## C23H27N3O3S (space group P1)
r²SCAN+rVV10 shifted to the HSE06 gap results
linear absorption coefficient (direct transitions, 589 nm): 14 per μm
ideal solar cell efficiency for a 0.5 μm thick absorber with direct absorption only: 16.6 %

## a-W64Nb36 (at.%)
DFT (r2SCAN) results
remark: a learned potential made the glass
E: 143.666 GPa